DFT-PBEsol run on Rb2TlKH4 in Cmmm finished: direction-averaged hole mass m_h (harmonic mean) = 0.934 m₀, arithmetic mean of the Voigt and Reuss shear moduli = 10.68 GPa, VRH Young's modulus = 25.95 GPa, ν_VRH = 0.215, speed of sound (longitudinal, polycrystalline) = 2.769 km s⁻¹
DFT-r2SCAN run on trigonal CdZn3Se2Te2 in P3m1 finished: direction-averaged hole mass m_h (harmonic mean) = 0.299 m₀
DFT-PBEsol run on CuAuZnGeS4 in I-4 (remark: doubtful: the gap is so narrow that the bands may be inverted) finished: direction-averaged hole mass m_h (harmonic mean) = 0.154 m₀
TM run on La2YTl3S3TeSe2 in P1 finished: direction-averaged hole mass m_h (harmonic mean) = 0.395 m₀
AM05 run on tetragonal LiZn2InO4 in I-42m finished: direction-averaged hole mass m_h (harmonic mean) = 0.657 m₀
DFT-r2SCAN run on tetragonal In5P3As2 in I-4m2 finished: direction-averaged hole mass m_h (harmonic mean) = 0.118 m₀
r²SCAN+D3(BJ) run on Be2PbZnTe4 in P3m1 finished: direction-averaged hole mass m_h (harmonic mean) = 0.395 m₀
DFT-HSE06 run on monoclinic BaSiSe3 in C2/m (remark: doubtful) finished: direction-averaged hole mass m_h (harmonic mean) = 1.043 m₀
DFT-r2SCAN run on tetragonal Tl2WO4 (thallium(I) tungstate) in I-42m finished: direction-averaged hole mass m_h (harmonic mean) = 0.901 m₀
BLYP run on hexagonal K2HfH6 in P-62m finished: direction-averaged hole mass m_h (harmonic mean) = 2.584 m₀, arithmetic mean of the Voigt and Reuss shear moduli = 21.97 GPa, VRH Young's modulus = 54.51 GPa, elastic modulus C11 = 63.63 GPa, elastic modulus C12 = 20.95 GPa
PBEsol+U run on cubic Zn6TiO8 in Fm-3m finished: direction-averaged hole mass m_h (harmonic mean) = 0.847 m₀
DFT-PBEsol run on rhombohedral SnGe2Si3N8 in R-3m finished: direction-averaged hole mass m_h (harmonic mean) = 1.142 m₀, arithmetic mean of the Voigt and Reuss shear moduli = 182.9 GPa, VRH Young's modulus = 439.9 GPa, elastic modulus C11 = 522.7 GPa, elastic modulus C12 = 128.5 GPa